Within r2SCAN+rVV10, Sn3Te4 [R-3m] is found to have a mean free path above which phonons carry half of the heat at room temperature (Boltzmann transport, r²SCAN) of 18.3 nm and a r2SCAN BTE 4ph share of heat-carrying phonon scattering at room temperature of 8.6 %. Within r2SCAN+rVV10, Ag₂BeSnTe₄ [I4̄2m] is found to have a mean free path above which phonons carry half of the heat at room temperature (Boltzmann transport, r²SCAN) of 43.0 nm and a r2SCAN BTE 4ph share of heat-carrying phonon scattering at room temperature of 24.6 %. Within r2SCAN, BaGe₆N₈ [Imm2] is found to have a mean free path above which phonons carry half of the heat at room temperature (Boltzmann transport, r²SCAN) of 81.9 nm, a mean κ_lat at room temperature with no phonon–isotope scattering (r2SCAN phonon BTE) of 10.69 W/(m K) and a r2SCAN BTE 4ph share of heat-carrying phonon scattering at room temperature of 9.3 %. Within r2SCAN, LuMoO₄ [C2/c] is found to have a mean free path above which phonons carry half of the heat at room temperature (Boltzmann transport, r²SCAN) of 33.8 nm and a r2SCAN BTE 4ph share of heat-carrying phonon scattering at room temperature of 4.0 %. Within r2SCAN, Cu₆MnSe₈Ta [F4̄3m] is found to have a mean free path above which phonons carry half of the heat at room temperature (Boltzmann transport, r²SCAN) of 130.5 nm and a r2SCAN BTE 4ph share of heat-carrying phonon scattering at room temperature of 16.0 %. Within r2SCAN, barium digermanate [Cmce] is found to have a mean free path above which phonons carry half of the heat at room temperature (Boltzmann transport, r²SCAN) of 35.7 nm and a r2SCAN BTE 4ph share of heat-carrying phonon scattering at room temperature of 5.0 %. CuF₆Pt [P1̄] was studied in r2SCAN, where its mean free path above which phonons carry half of the heat at room temperature (Boltzmann transport, r²SCAN) equals 13.6 nm and its r2SCAN BTE 4ph share of heat-carrying phonon scattering at room temperature equals 8.7 %. Within r2SCAN, Ca₅Ga₆O₁₄ [Cmc2₁] is found to have a mean free path above which phonons carry half of the heat at room temperature (Boltzmann transport, r²SCAN) of 31.0 nm and a r2SCAN BTE 4ph share of heat-carrying phonon scattering at room temperature of 13.6 %. chromium antimony trisulfide [Pnma] was studied in r2SCAN+rVV10, where its mean free path above which phonons carry half of the heat at room temperature (Boltzmann transport, r²SCAN) equals 15.3 nm and its r2SCAN BTE 4ph share of heat-carrying phonon scattering at room temperature equals 12.6 %. CrS₄SnTl [Pm] was studied in r2SCAN+rVV10, where its mean free path above which phonons carry half of the heat at room temperature (Boltzmann transport, r²SCAN) equals 11.9 nm and its r2SCAN BTE 4ph share of heat-carrying phonon scattering at room temperature equals 11.5 %. Within r2SCAN+rVV10, perovskite O₃RbU is found to have a mean free path above which phonons carry half of the heat at room temperature (Boltzmann transport, r²SCAN) of 15.7 nm and a r2SCAN BTE 4ph share of heat-carrying phonon scattering at room temperature of 9.0 %. Within r2SCAN, Cr₄S₈Si [F4̄3m] is found to have a mean free path above which phonons carry half of the heat at room temperature (Boltzmann transport, r²SCAN) of 196.7 nm and a r2SCAN BTE 4ph share of heat-carrying phonon scattering at room temperature of 3.8 %.